Simulation summary

Within r2SCAN+D3(BJ), neutral interstitial helium in orthorhombic Y₂SSe₂ (Cmcm, orthorhombic) (30-atom cell, chemical potentials of the pure elements) is found to have an E_form of 0.95 eV.